DFT results

crystal  space group  case  method  remark  work function [eV]
MnPd₃Ga₂(110) surface  #123  8.9 Å thick  PBEsol  -  4.7
Sc₄HfN₄(10-11) surface  #166  8.2 Å thick  r²SCAN  -  3.5
ScZrRuAg(110) surface  #99  4.5 Å thick  HSE06  -  3.6
Ba₃Mg₂(101) surface  #123  8.4 Å thick  PBEsol  -  2.7
Cu3Au-type PuPd₃(111) surface  -  9.3 Å thick  vdW-DF-cx  -  4.2
TaPd₂(100) surface  #71  7.1 Å thick  mBEEF  -  4.4
CuZnBi(110) surface  #216  10.9 Å thick  BEEF-vdW  -  4.5
Mg₄CuZn  -  (100) slab, about 13 Å thick, with cadmium in place of the outermost magnesium  PBEsol  -  4.1
YBr₃  -  neutral vacant bromine site in a sheet, supercell size: 32 atoms  PBEsol  doubtful: the cell's symmetry or starting geometry may have kept it from a lower structure  3.5
Nb₂Co₃Zn₂(10-11) surface  #166  10.7 Å thick  r2SCAN+rVV10  -  3.6
HfTaS₂Se₂  #8  isolated sheet, 1-layer slab  HSE06+D3(BJ)  doubtful  5.4
SrAg₂GaSn(010) surface  #44  6.7 Å thick  BLYP  -  3.0
ScAgZn₂(110) surface  #216  4.5 Å thick  PBEsol  -  4.1
Ba₅Ca  -  (10-10) slab, thickness ≈ 13 Å, indexed as {11-20} in the underlying hexagonal cell  r²SCAN  doubtful: the cells may differ in a second way, such as a distortion that only some of them made, so their differences needn't come from the stated change  2.3
Y₂HfP₃(110) surface  #139  13.6 Å thick  HSE03  -  3.4
Ti₃TaW₄(100) surface  #35  4.7 Å thick  HSE06  -  3.6
GdCuCd(10-10) surface  #189  12.8 Å thick  HSE03  -  3.2
Hf2Ru  P4/mmm  (101) surface, 12.3 Å film  optPBE-vdW  -  4.0
Zr₄FeAg(110) surface  #124  9.2 Å thick  PBEsol  -  3.3
IrRhNi₂Al₄(11-20) surface  #166  6.2 Å thick  PBEsol  -  4.9
TiNb₂Ru₃(11-20) surface  #164  6.6 Å thick  AM05  -  4.1
Ni₂As(111) surface  #225  12.5 Å thick  SOGGA  -  4.7
Co₃Ge₂(10-11) surface  #166  12.5 Å thick  r²SCAN  doubtful  4.7
Au₂Ag₇Ga₂(010) surface  #12  8.0 Å thick  PBEsol  -  4.5
Sc6RuGa2  P-62m  (10-10) surface, 19.8 Å film  r²SCAN  -  3.3
SrPt₂GaAl(100) surface  #119  4.2 Å thick  r²SCAN  -  3.4
Pd₆CuAl₂(001) surface  #69  12.1 Å thick  LDA  -  5.1
SrRuIrGa₂(100) surface  #119  12.7 Å thick  HSE06  -  4.0
Pd₄Te(110) surface  #114  7.6 Å thick  r²SCAN  -  4.5
Rb₃Bi  -  (110) slab, about 10 Å thick, with potassium in place of the outermost rubidium  PBEsol+D3(BJ)  -  2.8
VW₄Si₃(100) surface  #140  9.6 Å thick  HSE12s  -  4.8
BiSbTe₃  -  neutral tellurium-on-bismuth antisite in a sheet, supercell size: 20 atoms  SCAN  doubtful  4.8